Simulation summary

Formula	Symmetry	System	Functional	DOS within ~0.4 eV of E_F [states/eV per atom]
Ta3NbC2N2	P-6m2	neutral missing C atom (VC), cell size N_atoms = 32	EV93	0.448
TaW3Se7Te	P3m1	-	HSEsol	0.206